Within LAK on r2SCAN geometries, rutile GeO2 (P42/mnm) with W on 2.08% of the Ge sites (7.5×10²⁰ cm⁻³) (periodic array of neutral dopants, at the undoped r2SCAN lattice, site symmetry mmm, no spin-orbit coupling) (remark: not checked against measurements; another form is close in energy, and other methods may prefer it) is found to have a ratio of doped to pristine conduction band velocity where EF would lie with one electron per dopant, corrected for the array's zone folding of 0.99, a spectral weight retained by the unfolded CB at the energy that one electron per dopant would fill it to of 97 %, a fraction of conduction-band weight on tungsten at the level one electron per dopant would fill to of 0.3 % and a pre-doping CB weight on the replaced atom at EF for 1 e⁻ per dopant of 1.2 %.